r²SCAN+D3(BJ) run on Sc6AlN7(001) slab (C2/m, #12), 13.8 Å thick film finished: E_vac − E_CBM = 2.94 eV
HISS run on HfSi2C3(100) slab (Imm2, #44), 6.4 Å thick film finished: E_vac − E_CBM = 2.99 eV
GGA-PBEsol run on BaNiSi (Cmce), (001) surface, 3.8 Å film finished: E_vac − E_CBM = 3.93 eV
GGA-PBEsol run on ordered Cd0.6Zn0.4S(100) slab (Imm2, #44), 4.0 Å thick film finished: E_vac − E_CBM = 3.69 eV
HSEsol run on Ga3PAs2, slab model of the (010) surface, ~10 Å thick ({10-10} of the parent hexagonal lattice) finished: E_vac − E_CBM = 3.73 eV
GGA-PBEsol run on MgCN2 (I-42d), (110) surface, 9.5 Å film (remark: doubtful: the cells may differ in a second way, such as a distortion that only some of them made, so their differences needn't come from the stated change) finished: E_vac − E_CBM = 2.29 eV
HSE run on KAuSe(010) slab (Cmcm, #63), 12.2 Å thick film finished: E_vac − E_CBM = 2.14 eV
LDA run on Tl2HgBr4(001) slab (C2/m, #12), 14.8 Å thick film finished: E_vac − E_CBM = 3.81 eV
HISS run on KMg2Cd2As3(11-20) slab (R-3m, #166), 4.4 Å thick film finished: E_vac − E_CBM = 2.71 eV
HISS run on zinc molybdate, Li at the Zn position in a sheet, on 1 of 6 sublattice sites (remark: doubtful) finished: E_vac − E_CBM = 8.71 eV
WC run on Cs3AgF4(100) slab (Immm, #71), 6.0 Å thick film finished: E_vac − E_CBM = 1.11 eV
GGA-PBEsol run on ZrSSe(010) slab (Pnma, #62), 7.7 Å thick film finished: E_vac − E_CBM = 4.69 eV
HSE run on V4AlSe8(001) slab (F-43m, #216), 15.1 Å thick film (remark: doubtful: the cells may be in different spin or electronic states, so their differences needn't come from the stated change) finished: E_vac − E_CBM = 4.99 eV
GGA-PBEsol run on Cs2CuAuCl6(100) slab (I4/mmm, #139), 10.7 Å thick film finished: E_vac − E_CBM = 5.26 eV
r²SCAN run on ordered Cd0.5Zn0.5S(110) slab (Pna21, #33), 10.3 Å thick film finished: E_vac − E_CBM = 4.04 eV
HSE run on SrMg3SnN4 (Cm), (010) surface, 6.9 Å film finished: E_vac − E_CBM = 3.40 eV